Calculated properties

According to GGA-PBE, Zn₃SSeTe (P3m1) (+1.5% biaxial strain in the (0001) plane, other dimensions held) has a hole mass (harmonic mean over directions) of 0.199 m_e, an energy relative to the unstrained cell of 3.755 meV/atom and a mean in-plane stress, positive in tension of 1.780 GPa.